Calculated properties

MACE-MPA-0 (machine-learned potential) gives Bi4Cd3Nb2 in P-43m (remark: without LO-TO splitting) a highest zone-center phonon frequency of 137 cm-1. SevenNet-0 (machine-learned potential) predicts that ordered Hf0.5Ti0.5N in P-3m1 (remark: without LO-TO splitting) has a highest zone-center phonon frequency of 639 cm-1. PET-OMAD-S (machine-learned potential) predicts that Cs3BrI2 in P4/mmm (remark: without LO-TO splitting) has a highest zone-center phonon frequency of 86 cm-1. DFT (LDA) gives MnFeLa2O6 in Fm-3m (remark: without LO-TO splitting) a highest zone-center phonon frequency of 660 cm-1. PET-MAD-S 1.6 (machine-learned potential) predicts that SnWO5 in Pmn21 (remark: without LO-TO splitting) has a highest zone-center phonon frequency of 965 cm-1. PET-OMAD-S (machine-learned potential) predicts that Na3BrI2 in P4/mmm (remark: without LO-TO splitting) has a highest zone-center phonon frequency of 171 cm-1. MACE-MPA-0+D3(BJ) (machine-learned potential) gives ordered In1.5Al0.5O3 in Cm (remark: without LO-TO splitting) a highest zone-center phonon frequency of 689 cm-1. SevenNet-0 (machine-learned potential) gives RuZrSr2O6 in I4/m (remark: without LO-TO splitting) a highest zone-center phonon frequency of 748 cm-1. MACE-MPA-0+D3(BJ) (machine-learned potential) gives Mg2STe in P3m1 (+1% biaxial strain in the (11-20) plane) (remark: without LO-TO splitting) a highest zone-center phonon frequency of 331 cm-1. PET-MAD-S 1.6 (machine-learned potential) gives ZnAgYP2 in P3m1 (remark: without LO-TO splitting) a highest zone-center phonon frequency of 306 cm-1. DFT-PBE gives Si5C3 in P-43m (+1.5% biaxial strain in the (001) plane) (remark: without LO-TO splitting) a highest zone-center phonon frequency of 642 cm-1. DFT-PBEsol predicts that ordered In0.5Al0.5P0.5As0.5 in R3m ((0001) in-plane biaxial strain of -2%) (remark: without LO-TO splitting) has a highest zone-center phonon frequency of 400 cm-1.